First-principles data

Formula & Space group & Functional & Average interband contribution to Im(ε) in the 800–2500 nm range \\
\hline
intermetallic LaZn2Ga2 & P4/nmm & DFT-r2SCAN & 28 \\